DFT-r2SCAN run on zirconium niobium aluminum carbide ZrNbAlC (space group P63mc) finished: perceptual lightness L* = 73, CIELAB a* = 3, b* = -4, chroma in the CIE L*a*b* colour space = 5
DFT-r2SCAN run on SrMgAgGa2 (space group Imm2) finished: perceptual lightness L* = 81, CIELAB a* = -7, b* = 1, chroma in the CIE L*a*b* colour space = 7